Computed values

aqueous conversion of [Ti(H3SiO4)(OH)3(H2O)2] (distorted octahedral, singlet, ligand bound by 1 O, protonated at O ×3) to [Ti(H3SiO4)(OH)3] (tetrahedral, singlet, ligand bound by 1 O, protonated at O ×3), balanced by liquid water; ligand, in any protonation state: silicate | r2SCAN-D4/SMD//B3LYP-D4 with no outer waters (remark: not checked against measurements) | ΔG⦵ at 25 °C: 2.1 kJ/mol
one vanadium atom on an unsupported 1T-phase HfS2 monolayer with one sulfur vacancy on the upper side | r2SCAN+rVV10 (remark: this method missed its lab check) | depth of the deepest binding site below the free-atom energy (positive if bound): 3.68 eV | energy of the transition state for crossing the sheet, with the free atom as zero: -1.46 eV | adsorption energy at the most stable site relative to bulk V, negative if more stable than the bulk: 1.23 eV | energy relative to bulk V at the transition state for passing through: 3.45 eV | lowest-energy-site energy with respect to an adatom on the pristine monolayer: -0.37 eV | energy difference between the penetration transition state and an adatom on the pristine sheet, positive if the transition state is higher: 1.85 eV
O vacancy close to the Si(001)/Si4O5N2 interface, 0.6 Å from interface 1 in a-Si4O5N2, coordinated by 2 Si | HISS (remark: one site in one model; one charge is only metastable; the same calculation in HSE06 missed its lab check) | Et − Ev (+2/0), Si: -0.14 eV | Et − Ev (+1/0), Si: -0.35 eV | Et − Ev (0/-1), Si: 1.78 eV | Et − Ev (-1/-2), Si: 2.35 eV
diamond (C), complex formed by a single vacancy and Si on a lattice site, lowest-energy structure taken separately for each charge | DD-r2SCAN | charge-state -2 relaxation volume, Fermi level pinned to the valence band edge: 3.1 Å3 | relaxation volume in charge state -2 with the Fermi level at the conduction band minimum: 1.4 Å3 | linear strain dependence of the formation energy under in-plane biaxial tension on (001), defect charge -2, Fermi level pinned at the valence band edge: -163 meV/% | dE_f/dε for uniaxial stress ∥ [110] (ε > 0 in tension, q = -2, EF = E_VBM, min. over orientations): -253 meV/% | max. dE_f/dε over orientations (uniaxial stress ∥ [110], tensile ε > 0, q = -2, EF = E_VBM): 91 meV/%
4H-SiC, interstitial Al, best-case growth conditions for incorporation, μ_Al = 0 eV with the elemental standard state as zero | r2SCAN with HSE06 band edges (remark: a lower state may be missing; an unsure finite-size correction; not checked against measurements) | energy of formation for net charge +3 with the electron chemical potential at the VBM: 1.20 eV | energy of defect formation with the Fermi level at the gap centre: 5.91 eV
amorphous WO3 with 4.1 OH per nm² (a model of tungsten's native oxide) versus amorphous SiO2 with 4.1 OH per nm², initial uptake of MoOCl4 with no inhibitor, precursor at 10 Pa | transition-state theory on rev-vdW-DF2//r2SCAN+rVV10 (no better than guessing on published processes) (remark: this method missed its lab check on sticking probabilities; first steps on ideal surfaces, not a film's selectivity; one patch of a glass that a learned potential made; the slab has a lower form; this approach missed its lab check on selectivity; uptake on oxidised W may be too low) | log10 of the uptake rate on oxidised W over that on SiO2 at 250 °C: -1.4 | log10 of the uptake rate on oxidised W over that on SiO2 at 400 °C: -0.9 | log10 of the uptake rate on oxidised W over that on SiO2 at 550 °C: -0.5
acetylacetonate adsorbates on rhodium (111), 1.01 nm² cell, acac: acetylacetonate | optB88-vdW//rev-vdW-DF2 (remark: not checked against measurements) | mean energy of formation per adspecies at a surface density of 1.0 nm⁻², relative to CH4(g), H2O(g) and H2(g): 4.01 eV | mean energy of formation per adspecies at a surface density of 2.0 nm⁻², relative to CH4(g), H2O(g) and H2(g): 3.90 eV | mean energy of formation per adspecies at a surface density of 3.0 nm⁻², relative to CH4(g), H2O(g) and H2(g): 4.19 eV | mean energy of formation per adspecies at a surface density of 4.0 nm⁻², relative to CH4(g), H2O(g) and H2(g): 4.62 eV | mean energy of formation per adspecies at a surface density of 5.0 nm⁻², relative to CH4(g), H2O(g) and H2(g): 4.92 eV
t-Hf0.5Zr0.5O2:La (P42/nmc) with 6.25% La on the cation sublattice and 1.56% charge-compensating V_O on the O sublattice, 0% biaxial strain relative to the polar phase's (111) plane, lowest-energy orientation for this phase, one Hf15Zr15La2O63 SQS cell | PBEsol (remark: not checked against measurements; the tetragonal cell is distorted, and is tetragonal only on average) | calculated bandgap (counting any defect levels): 4.00 eV
the reaction Ta(NH)Br4* → Ta(NH)Br3* + Br* on N-terminated ε-TaN(10-11) | rev-vdW-DF2 (remark: this method missed its lab check) | activation energy (Ea) relative to the adsorbed reactant state: 0.03 eV
CH3CH(O)CH2N(CH2)CH2 adsorbed on Ni-terminated δ-Ni2Si(100) (axes b < a < c) | rev-vdW-DF2 | shortest C–Ni bond length between adsorbate and surface: 2.02 angstrom | shortest O–Si bond length between adsorbate and surface: 1.75 angstrom | shortest O–Ni bond length between adsorbate and surface: 2.13 angstrom | longest carbon-nitrogen bond length in the adsorbate: 1.46 angstrom | longest C-C bond length in the adsorbate: 1.53 angstrom | r(C–O) within the adsorbate: 1.44 angstrom
β-Si3N4, complex formed by C on the N site and B on the Si site, charge +1, spin 1/2, on the N site with 3 Si at a mean 1.73 Å, about C1 symmetry, nucleus: Si with 3 N at 1.72 to 1.73 Å and 1 C at 1.88 Å, 1.88 Å from the atom with the most spin | DD-PBE0 on HSE06 geometries | local spin population from Voronoi analysis: 0.007 electrons
Ru(0001) surface with a 1/4 ML p(2×2) oxygen adlayer in hcp hollow sites, Cl atom (bonded to Ru of the surface; one of 3 alike) of reacted InCl3 (split into In (on Ru) and 3 × Cl (on Ru)), surface coverage 0.99 nm⁻² | PBEsol ΔSCF on r2SCAN+rVV10 geometries (remark: not checked against measurements; other products may be lower) | Cl 2p3/2 core-electron binding energy shift (ΔCEBE) relative to Cl bound to In in an isolated InCl3 molecule once the adsorbate-free substrate's work function is added: -3.24 eV
Mo(PF3)6(g) + 6 N2O(g) → Mo(s) + 6 POF3(g) + 6 N2(g) | optB88-vdW//rev-vdW-DF2 (remark: this method missed its lab check, putting depositions too far uphill) | E_elec(products) − E_elec(reactants): -15.60 eV | Gibbs reaction energy at 200 °C, all gases at 1 bar each: -19.48 eV | Gibbs reaction energy at 300 °C, all gases at 1 bar each: -20.20 eV | Gibbs reaction energy at 400 °C, all gases at 1 bar each: -20.92 eV
(2×1)-reconstructed Si(100) surface with one Si–OH and one Si–H per dimer, all Si–OH on the same side of the row, Cl atom (bonded to Zr; one of 4 alike) of intact adsorbed ZrCl4, surface coverage 0.85 nm⁻² | PBEsol ΔSCF on r2SCAN+rVV10 geometries (remark: its lab check passed, but had no case like this) | Cl 2p3/2 binding energy (referenced to the vacuum level of the adsorbate-free surface, calibrated to one measured line): 202.74 eV
the product complex of the gas-phase reaction Al(CH3)3 + Si(OH)3(Si(OH)3) → Al(Si(OH)3)(CH3)2 + Si(OH)3(CH3), singlet; second reactant: a molecular model of an oxygen vacancy, which is an Si-Si bond; surface modeled: silica | ωB97M-V//ωB97X-D3(BJ) (remark: not checked against measurements) | ΔH_298 with respect to the isolated reactants: -144.7 kJ/mol
one added water molecule (whole or as two hydroxyls) in amorphous In-Zn oxide (In:Zn = 1:3), Fermi level at the conduction band minimum, against water vapour | HSE06 (remark: a learned potential made the glass; not checked against measurements, and a related check on crystals missed; without dispersion; the sites that gave a value needn't be typical) | standard deviation over sites beside voids of the formation energy (charge 0, as a whole molecule): 0.34 eV